DFT results

| formula | symmetry | case | method | WF [eV] |
|---|---|---|---|---|
| cubic calcium platinum boride (Ca2Pt6B) | Fm-3m | (100) facet, outermost layer half a layer of Ca2Pt2, subsurface Pt4B | DFT-r2SCAN | 3.12 |
| δ-AuSn (10-11) | - | outermost layer half a layer of Au, subsurface Sn | DFT-r2SCAN | 4.52 |
| rhombohedral CdIn4Sb4Se (0001) | R3m | outermost layer Sb, subsurface In, Sb, In, Sb, In and Se | r2SCAN+rVV10 | 5.65 |
| kesterite-type Cu2ZnGeTe4 (001) | - | outermost layer half a layer of Te, subsurface CuGe | r2SCAN+rVV10 | 5.64 |
| Th3Tl5 | Cmcm | (110) surface, ending in Tl over Tl and 2 Th | DFT-r2SCAN | 3.78 |
| ScO | Pmmn | (001) surface, ending in O over Sc | DFT-r2SCAN | 4.07 |
| trigonal palladium germanide (Pd25Ge9) | P-3 | (10-10) facet, outermost layer Pd, subsurface Pd and Pd | DFT-r2SCAN | 4.65 |
| orthorhombic magnesium zinc rhodium oxide (MgZnRhO4) | Imma | (011) facet, outermost layer Rh, subsurface Zn | DFT-r2SCAN | 3.61 |
| Sc2PtCuGa4 | Amm2 | (102) surface, ending in Sc over 2 Ga | DFT-r2SCAN | 3.79 |
| rhombohedral YMg2Ni9 intermetallic | R-3m | (10-11) facet, outermost layer Y, subsurface Ni | DFT-r2SCAN | 3.10 |
| tetragonal AgIn3Sb2Te2 (100) | P-4m2 | outermost layer AgInSbTe, subsurface In2SbTe | r2SCAN+rVV10 | 4.84 |
| cubic yttrium germanide (Y4Ge3) | I-43d | (110) facet, outermost layer half a layer of Ge, subsurface YGe | DFT-r2SCAN | 3.73 |